DFT results

DFT-PBEsol run on Ge3CO8 [C2, no. 5] finished: CBM effective mass = 0.49 m₀
revPBE run on wurtzite InAs [P63mc] finished: ΔE_f = -0.27 eV atom⁻¹; vs experimental value: InAs (F-43m): formation enthalpy -58.6 kJ/mol (298 K)
DFT-r2SCAN run on YSc2Ga2N5 [Imm2, no. 44], +1.6% [001] uniaxial strain finished: maximum first-shell Y–neighbour separation r_max = 2.447 Å, mean strain normal to the load axis = -0.345 %
DFT-PBE run on TiWCo4 [F-43m, no. 216], -2% [110] uniaxial strain finished: cell volume per atom = 12.0 A^3/atom
DFT-PBEsol run on Ti2TaVS8 [Cmm2], +1.5% biaxial strain in the (100) plane finished: maximum first-shell V–neighbour separation r_max = 2.478 Å, ε_zz (z normal to the (100) plane) = -0.459 %
PET-OMAD-S (machine-learned potential) run on Ca3PSb [Pmm2, no. 25] finished: cell volume per atom = 33.6 A^3/atom
DFT-PBE run on yttrium monoaluminate (YAlO3) [R-3c, no. 167], (0001) biaxial strain, ε = +3% finished: strain-induced change in total energy = 25.45 meV atom⁻¹, average in-plane stress (tensile positive) = 12.86 GPa
DFT-PBEsol run on ZrMoN2 [P-3m1, no. 164] finished: density of states N(E) averaged over approximately E_F ± 0.2 eV = 0.312 states/eV per atom, average electron speed at the Fermi level = 3.636 10⁵ m/s